{"compound": "hexagonal GaN", "system": "palladium interstitial", "method": "DD-RSH-CAM", "remark": "a lower state may be missing; less sure for a partly filled d or f shell; a charge may not be stable; this method missed its lab check", "trap level Et − Ev (3+/2+) [eV]": 0.03, "trap depth Ec − Et (3+/2+) [eV]": 3.61, "trap level Et − Ev (2+/+) [eV]": 1.37, "trap depth Ec − Et (2+/+) [eV]": 2.26, "trap level Et − Ev (+/0) [eV]": 1.48, "trap depth Ec − Et (+/0) [eV]": 2.16}
{"compound": "anatase TiO2", "space_group": "I41/amd", "system": "B on O's site", "method": "r2SCAN with HSE06 band edges + a hydrogenic model with r2SCAN's band mass", "remark": "an unsure finite-size correction; the host's gap is unsure", "trap level Et − Ev (5+/4+) [eV]": 3.52, "trap depth Ec − Et (5+/4+) [eV]": 0.11}
{"compound": "an extra Ru atom in amorphous TiO2", "system": "mean over cells' lowest sites", "method": "DFT (r2SCAN)", "remark": "not checked against measurements; a learned potential made the glass", "trap level Et − Ev (4+/3+) [eV]": 1.55, "trap level Et − Ev (3+/2+) [eV]": 1.96}
{"compound": "tetragonal perovskite BaO₃Ti", "system": "magnesium substitutional on titanium", "method": "DD-RSH-CAM", "remark": "the perfect host is probably unstable at 0 K", "trap level Et − Ev (+/−) [eV]": 1.08, "trap depth Ec − Et (+/−) [eV]": 3.26, "trap level Et − Ev (−/2−) [eV]": 1.10, "trap depth Ec − Et (−/2−) [eV]": 3.24}
{"compound": "corundum (Al₂O₃)", "system": "bromine substitutional on oxygen, total magnetic moment 1 μB for q = +4 and 2 μB for q = +3, metastable configuration at q = +3", "method": "DD-r2SCAN", "remark": "it has rearranged away from the named sites; one charge is never the lowest (negative U); the spin is unsure; an unsure charge correction", "trap level Et − Ev (4+/3+) [eV]": 2.27, "trap depth Ec − Et (4+/3+) [eV]": 7.88}
{"compound": "beta-Si3N4", "space_group": "P63/m", "system": "interstitial O, in its lowest form at each charge", "method": "DFT (r2SCAN)", "remark": "a doubtful state; not checked against measurements", "trap level Et − Ev (0/2−) [eV]": 1.75, "dε(0/-2)/dP, referenced to the VBM [meV/GPa]": 4, "∂(E_CBM − ε(0/-2))/∂P [meV/GPa]": 10}
{"compound": "N_O defect in amorphous Ga₂O₃", "system": "O site originally coordinated by three Ga atoms at 1.81, 1.87 and 1.92 Å", "method": "hybrid DFT (HSE06)", "remark": "a learned potential made the glass; not checked against measurements, and a related check on crystals missed; one site in one model", "trap level Et − Ev (+/−) [eV]": 1.86}
{"compound": "CaF₂", "space_group": "Fm-3m, cubic", "system": "chlorine substitutional on fluorine", "method": "DD-RSH-CAM", "remark": "the carriers may be the host's own; a charge may not be stable; the host's gap may be too wide", "trap level Et − Ev (4+/2+) [eV]": 3.05, "trap depth Ec − Et (4+/2+) [eV]": 10.30, "trap level Et − Ev (2+/0) [eV]": 4.25, "trap depth Ec − Et (2+/0) [eV]": 9.09}
{"compound": "AsIn₄P₃", "space_group": "P-43m, cubic", "system": "hydrogen substitutional on phosphorus, alloy with an ordered atomic arrangement", "method": "DD-RSH-CAM", "trap level Et − Ev (2+/0) [eV]": 0.50, "trap depth Ec − Et (2+/0) [eV]": 0.67}
{"compound": "bixbyite In₂O₃", "system": "phosphorus substitutional on oxygen, spin state with total moment 1 μB for defect charge +4 and 0 μB for defect charge +3", "method": "hybrid DFT (HSE06)", "remark": "it has rearranged away from the named sites; one charge is never the lowest (negative U)", "trap level Et − Ev (4+/3+) [eV]": 1.38, "trap depth Ec − Et (4+/3+) [eV]": 1.23}
{"compound": "GaInO₄Zn", "space_group": "P2/m, monoclinic", "system": "complex of an aluminum substitutional on zinc and a nitrogen substitutional on oxygen, cation-ordered supercell, global-minimum configuration found per charge state", "method": "hybrid DFT (HSE06)", "remark": "its two charges lie on unlike sites or axes; not checked against measurements", "trap level Et − Ev (+/0) [eV]": 1.38, "dε(+1/0)/dP, referenced to the VBM [meV/GPa]": -25, "∂(E_CBM − ε(+1/0))/∂P [meV/GPa]": 48}
{"compound": "nickel adatom on a free-standing trigonal-prismatic (2H) MoS₂ monolayer", "method": "dielectric-dependent range-separated hybrid r2SCAN", "remark": "such values missed their lab check", "trap level Et − Ev (+/0) [eV]": 0.70, "trap depth Ec − Et (+/0) [eV]": 2.05, "Fermi-level position of the +1/0 charge-state transition, with the vacuum level as zero [eV]": -5.96}